DFT results

Sn2Se3Te (Pmn21, no. 31), freestanding sheet, 1L; HSE12s; calculated smallest direct gap 0.625 eV
Hf4AuGeN2(11-20) surface (P-6m2, no. 187), 6.4 Å thick layer; DFT-PBEsol; surface energy 2.0 J/m2
Sr2CuO3 (distrontium cuprate) (Immm, no. 71), C substituting for O (next to 2 Cu), 6.67% C doping; BEEF-vdW; density of states within about 0.4 eV of the Fermi level 0.240 states/eV per atom
Ru2Rh3Pt4(100) surface (C2/m, no. 12), 21.8 Å thick layer; DFT-r2SCAN; mean distance to the nearest neighbour 2.642 Å; distance between the film's outermost nuclei 21.07 Å; shortest distance between two atoms 2.586 Å